Computed values

DFT (PBEsol) run on Cs2SrCl4 in I4/mmm (remark: without LO-TO splitting) finished: highest Γ-point phonon frequency = 255 cm^-1
HISS run on SrAgSi in P6_3/mmc, in the SrCuSi lattice (remark: without LO-TO splitting) finished: highest Γ-point phonon frequency = 372 cm^-1
PET-OMAD-S (machine-learned potential) run on Nb2B in R-3m (remark: without LO-TO splitting) finished: highest Γ-point phonon frequency = 842 cm^-1
r2SCAN meta-GGA run on ReAlSn in P4/nmm (remark: without LO-TO splitting) finished: highest Γ-point phonon frequency = 410 cm^-1
r2SCAN meta-GGA run on scandium orthotantalate (ScTaO4) in C2/c (remark: without LO-TO splitting) finished: highest Γ-point phonon frequency = 822 cm^-1
HSE06+D3 run on rhombohedral indium(II) selenide, under +3% shear between [1-100] and [0001] (remark: without LO-TO splitting) finished: highest Γ-point phonon frequency = 231 cm^-1 [experiment: unstrained InSe (γ (3R), R3m): highest zone-centre phonon = 225 cm⁻¹ (single crystal, A1 nonpolar mode, Raman scattering)]
PET-OMAD-S (machine-learned potential) run on In5As2Sb3 in I-4m2 (remark: without LO-TO splitting) finished: highest Γ-point phonon frequency = 201 cm^-1
SevenNet-0 (machine-learned potential) run on LaY4Cd in P4/mmm (remark: without LO-TO splitting) finished: highest Γ-point phonon frequency = 125 cm^-1
vdW-DF-cx run on CaAlF6 in Fm-3m, +1.5% axial strain in the [111] direction (remark: without LO-TO splitting) finished: highest Γ-point phonon frequency = 584 cm^-1
r2SCAN meta-GGA run on LaPtP in P-6m2 (remark: without LO-TO splitting) finished: highest Γ-point phonon frequency = 249 cm^-1
DFT (PBEsol) run on La2Au2SbP in P3m1 (remark: without LO-TO splitting) finished: highest Γ-point phonon frequency = 217 cm^-1
DFT (PBEsol) run on Li2CdSiSe2STe in Cm, (001) in-plane biaxial strain of +2.4% (remark: without LO-TO splitting) finished: highest Γ-point phonon frequency = 477 cm^-1
HSE06 hybrid DFT run on KYS2 in R-3m, +2% biaxial strain in (11-20), no Poisson relaxation (remark: without LO-TO splitting) finished: highest Γ-point phonon frequency = 264 cm^-1
DFT (PBEsol) run on MgHg3Se3Te in Pmm2 (remark: without LO-TO splitting) finished: highest Γ-point phonon frequency = 273 cm^-1
HSE12 run on NaAlSiSe4 in I-4, on the lattice of AgAlSiSe4 (remark: without LO-TO splitting) finished: highest Γ-point phonon frequency = 448 cm^-1
r2SCAN meta-GGA run on CuAu-ordered Ga2PAs (remark: without LO-TO splitting) finished: highest Γ-point phonon frequency = 350 cm^-1
HSE06 hybrid DFT run on Pt4Cu3 in R3 (remark: without LO-TO splitting) finished: highest Γ-point phonon frequency = 197 cm^-1
GFN1-xTB (tight binding) run on CGe7 in Pmm2 (remark: without LO-TO splitting) finished: highest Γ-point phonon frequency = 438 cm^-1
HSE06 hybrid DFT run on NbAgCo3Ni in R3m, (0001) in-plane biaxial strain of +1.5% (remark: doubtful: the cells may be in different spin or electronic states, so their differences needn't come from the stated change; without LO-TO splitting) finished: highest Γ-point phonon frequency = 368 cm^-1
rev-vdW-DF2 run on As2Se3 in P-3m1, +2.4% biaxial strain in the (0001) plane, other dimensions held (remark: without LO-TO splitting) finished: highest Γ-point phonon frequency = 234 cm^-1
DFT (PBEsol) run on cadmium indium selenide (CdIn2Se4) in I4/m (remark: without LO-TO splitting) finished: highest Γ-point phonon frequency = 232 cm^-1
PET-OMat-S (machine-learned potential) run on Cd2Hg2ZnS5 in I-4m2, -1.5% biaxial strain in (001), no Poisson relaxation (remark: without LO-TO splitting) finished: highest Γ-point phonon frequency = 290 cm^-1
MACE-MPA-0 (machine-learned potential) run on La2RuC in Immm (remark: without LO-TO splitting) finished: highest Γ-point phonon frequency = 658 cm^-1
HSE06 hybrid DFT run on Co2PtPdSi2 in P4mm, +2.25% uniaxial strain along [110], other dimensions held (remark: without LO-TO splitting) finished: highest Γ-point phonon frequency = 433 cm^-1